DFT results

single interstitial Cu atom in a-Ga2O3, charge state +1, ground-state site in each structural model, averaged over models / r2SCAN (remark: this method missed its lab check; a learned potential made the glass) / d_NN of Cu: 1.79 angstrom
an extra Cu atom in amorphous Y2Si2O7, charge +1, mean over cells' lowest sites / r2SCAN (remark: this method missed its lab check; a learned potential made the glass) / d_NN of Cu: 1.88 angstrom
Ge (Fd-3m, No. 227), interstitial Cu at the Lomer edge dislocation, Burgers vector 1/2⟨110⟩, line along ⟨110⟩, glide plane (001), core structure: 5/7 ring, one defect per 16.1 Å of line / r2SCAN (remark: the crystal between the cell's cores is strongly sheared) / shortest interatomic distance to Cu at the core in charge state +1: 2.48 angstrom / net atomic charge of Cu at the dislocation core from Löwdin population analysis, charge state +1: 0.77 e / separation between the most favourable binding site and the centre of the dislocation core in charge state +1: 2.5 angstrom / excess Voronoi volume, in the undecorated dislocation core, of the lowest-energy site for defect charge +1: 13.9 %
an extra Cu atom in amorphous ZnSnO3, charge +1, mean over cells' lowest sites / r2SCAN (remark: this method missed its lab check; a learned potential made the glass) / d_NN of Cu: 1.83 angstrom
single interstitial Cu atom in a-TiO2, charge state +1, ground-state site in each structural model, averaged over models / r2SCAN (remark: this method missed its lab check; a learned potential made the glass) / d_NN of Cu: 1.90 angstrom
Si (Fd-3m), interstitial Cu at the perfect screw dislocation, Burgers vector 1/2⟨110⟩, line along ⟨110⟩, core structure: glide set, reconstructed with a double period, one defect per 15.4 Å of line / r2SCAN / shortest interatomic distance to Cu at the core in charge state +1: 2.4 angstrom / net atomic charge of Cu at the dislocation core from Löwdin population analysis, charge state +1: 0.78 e / separation between the most favourable binding site and the centre of the dislocation core in charge state +1: 1.0 angstrom / excess Voronoi volume, in the undecorated dislocation core, of the lowest-energy site for defect charge +1: 4.7 %
single interstitial Cu atom in a-Sc2O3, charge state +1, ground-state site in each structural model, averaged over models / r2SCAN (remark: this method missed its lab check; a learned potential made the glass) / d_NN of Cu: 1.81 angstrom
an extra Cu atom in densified amorphous SiO2, charge +2, mean over cells' lowest sites / r2SCAN (remark: this method missed its lab check; the glass is a bond-switching model) / d_NN of Cu: 1.96 angstrom